Calculated properties

formula	symmetry	functional	DOS at EF [per eV per atom]
La4CuTe3	P2/c	r2SCAN+rVV10	0.66
tetragonal MoSb₄V₄	I4/m	r²SCAN	0.87
orthorhombic CuS₄TiV	Pmma	r²SCAN	0.26
tetragonal AcCa₂NSn	P4/mmm	r2SCAN+rVV10	0.026